the reaction Ru(CH3)* → Ru* + CH3* on Ru(0001) / RPBE//rev-vdW-DF2 / energy barrier for the surface reaction from the adsorbed initial state 0.86 eV
the reaction HN(CH3)2* → CH3NHCH2* + H* on Rh(111) / r2SCAN+rVV10//rev-vdW-DF2 (remark: the same calculation in rev-vdW-DF2 missed its lab check; the slab's lower magnetic state isn't used) / energy barrier for the surface reaction from the adsorbed initial state 0.68 eV / transition-state energy relative to the gas-phase reactant -0.93 eV
the reaction MoOCl2* → MoOCl* + Cl* on Mo(111) / r2SCAN+rVV10//rev-vdW-DF2 (remark: the same calculation in rev-vdW-DF2 missed its lab check) / energy barrier for the surface reaction from the adsorbed initial state 0.32 eV
the reaction CHCHCHCCHCO* → CCHCHCCHCO* + H* on Ir(111) / optB88-vdW//rev-vdW-DF2 (remark: the same calculation in rev-vdW-DF2 missed its lab check) / energy barrier for the surface reaction from the adsorbed initial state 0.56 eV